{"formula": "MoWO6", "sg": "Cmm2, #35", "case": "uniaxially strained by -1.5% along [001]", "xc": "GGA-PBE", "remark": "doubtful", "electron effective mass m* [m_e]": 0.46}
{"formula": "GeSc2SeTe3", "sg": "Imm2, #44", "xc": "r2SCAN meta-GGA", "electron effective mass m* [m_e]": 0.49}
{"formula": "SnTiSr2O6", "sg": "I4/m, #87", "xc": "GGA-PBE", "electron effective mass m* [m_e]": 0.58}
{"formula": "KNaMgF4", "sg": "I4mm", "case": "-1.2% biaxial strain in the (001) plane", "xc": "mBJ", "electron effective mass m* [m_e]": 0.65}
{"formula": "Sc2Ga3Sb5", "sg": "Imm2, #44", "case": "lattice parameters set to Ga3Al2Sb5 values", "xc": "GGA-PBEsol", "electron effective mass m* [m_e]": 0.49}
{"formula": "MoWSe2Te2", "sg": "P-6m2, #187", "case": "biaxial ε∥ = +0.75%, (0001) plane", "xc": "r2SCAN+D3(BJ)", "electron effective mass m* [m_e]": 0.62}
{"formula": "ZnMg3O4", "sg": "P3m1, #156", "case": "biaxial ε∥ = -3%, (11-20) plane", "xc": "GGA-PBEsol", "electron effective mass m* [m_e]": 0.30}
{"formula": "scandium(III) selenide", "sg": "Pnma, #62", "case": "biaxial ε∥ = +2%, (100) plane", "xc": "GGA-PBE", "electron effective mass m* [m_e]": 0.77}
{"formula": "MoWTe4", "sg": "P-6m2, #187", "xc": "GLLB-SC", "electron effective mass m* [m_e]": 0.47}
{"formula": "alpha-selenium monobromide", "case": "at p = 8 GPa", "xc": "DFT-LDA", "remark": "doubtful: the gap is so narrow that the bands may be inverted", "electron effective mass m* [m_e]": 0.36}
{"formula": "Cd2SeS", "sg": "Pmn2_1, #31", "case": "biaxial ε∥ = +0.5%, (001) plane", "xc": "GGA-PBE", "electron effective mass m* [m_e]": 0.08}
{"formula": "TaLaMg2O6", "sg": "C2/m, #12", "xc": "GGA-PBE", "electron effective mass m* [m_e]": 0.59}
{"formula": "Cd3Zn3STe5", "sg": "Cm", "case": "-1% biaxial strain in the (001) plane", "xc": "GGA-PBEsol", "electron effective mass m* [m_e]": 0.08}
{"formula": "Zn5S3SeTe", "sg": "Imm2, #44", "case": "biaxial ε∥ = -1%, (001) plane", "xc": "WC", "electron effective mass m* [m_e]": 0.14}
{"formula": "calcite calcium carbonate", "case": "biaxial ε∥ = +0.8%, (0001) plane", "xc": "r2SCAN+D4", "electron effective mass m* [m_e]": 1.78}
{"formula": "Zr2ScLiO6", "sg": "C2/m, #12", "xc": "GGA-PBEsol", "remark": "doubtful", "electron effective mass m* [m_e]": 2.63}
{"formula": "Al2AsSb", "sg": "P-4m2", "case": "+3% biaxial strain in the (001) plane", "xc": "revPBE", "electron effective mass m* [m_e]": 0.09}
{"formula": "Li4TiO4", "sg": "Cmcm", "case": "+1% uniaxial strain along [001], other dimensions held", "xc": "DFT-LDA", "remark": "doubtful: the k-points may have missed a band edge, or a crossing of bands", "electron effective mass m* [m_e]": 3.84}
{"formula": "boron phosphide", "sg": "P-6m2, #187", "xc": "r2SCAN meta-GGA", "electron effective mass m* [m_e]": 0.34, "experimental value": "BP (zincblende, F-43m): electron mass 0.67 m_e (300 K)"}
{"formula": "AlInO3", "sg": "R32, #155", "xc": "GGA-PBE", "electron effective mass m* [m_e]": 0.25}
{"formula": "BiAuSSe", "sg": "R3m, #160", "case": "at p = 3 GPa", "xc": "GGA-PBEsol", "electron effective mass m* [m_e]": 0.19}
{"formula": "YKS2", "sg": "R-3m, #166", "xc": "LAK", "electron effective mass m* [m_e]": 0.58}
{"formula": "SnGe2Si3N8", "sg": "C2, #5", "case": "biaxial ε∥ = +2%, (001) plane", "xc": "GGA-PBEsol", "electron effective mass m* [m_e]": 0.28}
{"formula": "zirconium germanate", "sg": "P-4m2, #115", "xc": "GGA-PBE", "electron effective mass m* [m_e]": 0.25}